Computed values

Within r2SCAN+rVV10 shifted to the HSE06 gap, Li2Cs2GeCl6 (C2/m) is found to have a refractive index at 589 nm in a direction 4° from the a axis of 1.79, a b-axis refractive index at 589 nm of 1.80 and a refractive index (589 nm, nearly ⊥ ab plane) of 1.83.